ordered RaMg2Se1.5S1.5 (C2, no. 5) / DFT-PBEsol / mean high-frequency relative permittivity: 5.605 / mean long-wavelength refractive index: 2.368
Ca4Sr2TeSe5 (C2, no. 5) / DFT-PBEsol / mean high-frequency relative permittivity: 5.889 / mean long-wavelength refractive index: 2.427